Calculations on ScZn3B [Pm-3m] with PET-MAD-S 1.6 (machine-learned potential) yield a bulk modulus of 91 GPa.
With PET-OMat-S (machine-learned potential), we obtain for Li8TiO6 [P6_3cm] a bulk modulus of 72 GPa.
Calculations on Ni4AgCuSn2 [Pm] with PET-OMat-S (machine-learned potential) yield a bulk modulus of 139 GPa.
Calculations on Pb4SSe2Te [Pmm2] with GFN1-xTB (tight binding) yield a bulk modulus of 56 GPa.
Calculations on YPdSn [F-43m] with DFT (PBEsol) yield a bulk modulus of 93 GPa.
With PET-OMat-S (machine-learned potential), we obtain for Fe2CoPt [Pmmm] (remark: doubtful: it relaxed to a cell whose proportions differ from the given one's by over 8%) a bulk modulus of 185 GPa.
Calculations on MoSiAs [P4/nmm] with PET-OMAD-S (machine-learned potential) yield a bulk modulus of 161 GPa.
Calculations on BaHg [Pm-3m] with PBE+D3 yield a bulk modulus of 26 GPa.
When CdSe (P63mc) is measured, the bulk modulus is 53 GPa. Calculations on wurtzite cadmium(II) selenide with DFT (PBEsol) yield a bulk modulus of 53 GPa.
With PET-OMat-S (machine-learned potential), we obtain for Fe2Pt3PdNi2 [Pmm2] a bulk modulus of 140 GPa.
With r²SCAN+SOC, we obtain for YPb3 [Pm-3m] a bulk modulus of 54 GPa.
As measured, CuInTe2 (chalcopyrite, I-42d) has a bulk modulus of 45.4 GPa. With DFT (PBE), we obtain for CuInTe2 [P4/mmm] a bulk modulus of 53 GPa.
Calculations on Ti2VWMn4 [R-3m] with PET-OMat-S (machine-learned potential) yield a bulk modulus of 208 GPa.
Calculations on BiFeTa2O8 [Cm] with PET-OMat-S (machine-learned potential) yield a bulk modulus of 165 GPa.
Calculations on NaBi3 [Pm-3m] with r2SCAN meta-GGA yield a bulk modulus of 44 GPa.
Calculations on Ba2AgAuAs2 [P-6m2] with MACE-MPA-0 (machine-learned potential) yield a bulk modulus of 48 GPa.
Calculations on HfTi2Cr2N5 [R3m] with SevenNet-l3i5 (machine-learned potential) yield a bulk modulus of 200 GPa.
In the lab, Mn (cubic, I-43m) shows a bulk modulus of 125 GPa (293 K, adiabatic). Calculations on elemental manganese [Im-3m] with DFT (PBEsol) (remark: not the ground state) yield a bulk modulus of 264 GPa.
Calculations on Hf3Mo2Ga3 [P6_3/mcm] with PET-OMat-S (machine-learned potential) yield a bulk modulus of 142 GPa.
Calculations on Ti2SeTe3 [P3m1] with PBE+D3(BJ) yield a bulk modulus of 38 GPa.
With DFT (PBEsol), we obtain for In3PAs2 [Imm2] a bulk modulus of 59 GPa.
Calculations on TiVGe2 [Pmm2] with SevenNet-0 (machine-learned potential) (remark: doubtful: it relaxed to a cell whose proportions differ from the given one's by over 8%) yield a bulk modulus of 117 GPa.
Calculations on SnGe2SiO8 [P2/m] with DFT (PBEsol) yield a bulk modulus of 232 GPa.
With GFN1-xTB (tight binding), we obtain for B4AlNAs4 [R3m] a bulk modulus of 145 GPa.